DFT results

Task: estimate the HSE06 result for scandium sulfide (Sc2S3) in No. 70 (+1.2% biaxial strain parallel to (001)).
Answer: a 7.506 Å, length of lattice vector b 10.54 Å, unit cell dimension c 21.96 Å, crystal density 2.846 g cm⁻³, mean distance to the closest neighbouring atom 2.560 Å and minimum distance from Sc to its nearest neighbors 2.558 Å
As measured, unstrained Sc2S3 (orthorhombic, Fddd) has a density of 2.96 g/cm³ (powder, x-ray diffraction).

Q: What does r2SCAN give for Ag4WO5 in I4/m (-1% biaxial strain in the (001) plane)?
A: The a is 8.421 Å, the unit cell dimension c is 3.837 Å, the crystal density is 8.488 g cm⁻³, the mean distance to the closest neighbouring atom is 2.072 Å, the minimum distance from O to its nearest neighbors is 1.918 Å and the maximum first-shell bond length around oxygen is 1.927 Å.